Simulation summary

Compound & Space group & Functional & Net moment [μB per atom] \\
\hline
K2MnCl4 & I4/mmm & r²SCAN+U & 0.0 \\